## a-InGaZnO4 at a low density of 5.24 g/cm³, O atom (bonded to 2 In and 2 Zn at 1.92 to 2.21 Å), sample 2, generated by quenching, no defect introduced
r²SCAN with semicore states results
remark: such values missed their lab check; a learned potential made the glass
¹⁷O NMR quadrupolar coupling parameter C_Q: -1.85 MHz